DFT results

Ba4Ag3AuSb4 (C2) was studied in PET-MAD-S 1.6 (machine-learned potential), where its ΔEf equals -0.9 eV atom⁻¹.

Within MS2, Tl2Se5 (I4/m) is found to have a theoretical Eg of 1.1 eV.